CaMgAgEu (F-43m, #216); r2SCAN (remark: not the ground state); enthalpy of formation: -0.13 eV atom⁻¹
Hf3NbCN3 (Immm, #71), lattice fixed to that of Hf3ZrCN3; r2SCAN; D(E) averaged from about 0.2 eV below to about 0.2 eV above EF: 0.284 states/eV per atom
TaNb2WP4 (Pmm2, #25); PET-OMat-S (machine-learned potential); mean atomic volume: 15.7 A^3/atom
Bi2GaO4F (C2/m, #12); SevenNet-0 (machine-learned potential); lowest zone-center optical phonon frequency (negative if imaginary): 41.40 cm-1
Ca3Zn3BiSb2H3 (R3); LDA; mean atomic volume: 18.7 A^3/atom
Li2Ga2S3Se (C2, #5); SevenNet-0 (machine-learned potential); lowest zone-center optical phonon frequency (negative if imaginary): 85.08 cm-1
HfZr3Cu2 (P4mm), on the lattice of HfZr3Au2; HSE06; D(E) averaged from about 0.2 eV below to about 0.2 eV above EF: 0.459 states/eV per atom
LaMo2Si2C (P4/mmm); HSE06; D(E) averaged from about 0.2 eV below to about 0.2 eV above EF: 0.332 states/eV per atom; GH: 114.8 GPa; E_VRH: 284.9 GPa; elastic stiffness constant C11: 411.3 GPa; elastic stiffness constant C12: 100.1 GPa; elastic stiffness constant C13: 83.94 GPa
CdZn2HgSeTe3 (Cm, #8); N12; hole conductivity effective mass (directional harmonic mean): 0.093 m₀; GH: 18.94 GPa; E_VRH: 49.75 GPa; highest Γ-point phonon frequency of the simulation cell: 183.1 cm-1; enthalpy of mixing ΔH_mix from the R3m end members CdHg3SeTe3 and CdZn3SeTe3: 5.287 meV atom⁻¹; polycrystalline Poisson's ratio ν (Hill average): 0.314
CsK2Br3 (I4/mmm, #139); rSCAN; theoretical Eg: 4.69 eV
BaRuAs (P4/nmm), +2% biaxial strain in the (001) plane; PBEsol; D(E) averaged from about 0.2 eV below to about 0.2 eV above EF: 0.734 states/eV per atom; strain energy: 8.545 meV atom⁻¹; mean in-plane normal stress in the tension-positive convention: 2.459 GPa
MgSc2GeO6 (P-3m1, #164), +0.8% (0001) biaxial strain; LDA (remark: doubtful: the gap is so narrow that the bands may be crossed or inverted); theoretical Eg: 0.08 eV
Y2Sc2GaN5 (Immm, #71); PET-OMat-S (machine-learned potential); lowest zone-center optical phonon frequency (negative if imaginary): -170.7 cm-1
Ti2BTe (R-3m, #166); PET-OMat-S (machine-learned potential) (remark: without LO-TO splitting); top zone-centre optical mode: 540 cm-1
CaInCl3 (Cmcm); PBEsol; enthalpy of formation: -1.81 eV atom⁻¹
La2Pd4PtAu3Ag2 (Pm, #6); PET-MAD-S 1.6 (machine-learned potential); polycrystalline shear wave velocity: 1.655 km/s; elastic-constant Debye temperature TD: 206.4 K
Gd3GaO (Pm-3m, #221); HSE06 (remark: not the ground state); mean atomic volume: 21.8 A^3/atom
ZnGeO3 (Amm2, #38); HSEsol; theoretical Eg: 3.20 eV
half-Heusler NaMgP (F-43m, #216); PBEsol; lowest zone-center optical phonon frequency (negative if imaginary): 244.2 cm-1; orientation-averaged phonon thermal conductivity at 300 K: 6.575 W/mK; isotropic average of the lattice thermal conductivity tensor at 300 K in the absence of isotopic disorder: 6.685 W/mK
La2Al3C (Imm2, #44); optB88-vdW; D(E) averaged from about 0.2 eV below to about 0.2 eV above EF: 0.534 states/eV per atom
Co3Ge (Pm-3m, #221); PBEsol (remark: without LO-TO splitting); top zone-centre optical mode: 281 cm-1
Ti2Re (P-3m1, #164); PBEsol; D(E) averaged from about 0.2 eV below to about 0.2 eV above EF: 1.040 states/eV per atom; Fermi-surface average of vF: 2.960 10⁵ m/s; Drude ħω_p (rms average over x, y and z): 4.540 eV; ħω_p,ab: 3.856 eV; intraband plasma frequency ωp (E ∥ c): 5.665 eV; ⟨ρλ⟩ (orientational average): 9.547 10⁻¹⁶ Ω m²
Na2LiInCl6 (R3, #146); PET-MAD-S 1.6 (machine-learned potential); mean atomic volume: 25.1 A^3/atom
TiMn2Ga (Fm-3m, #225); LDA; D(E) averaged from about 0.2 eV below to about 0.2 eV above EF: 0.629 states/eV per atom; Fermi-surface average of vF: 1.986 10⁵ m/s; spin polarisation of the electronic states near the Fermi level: -80.28 %; maximum spin magnetic moment on a single atom: 1.596 μ_B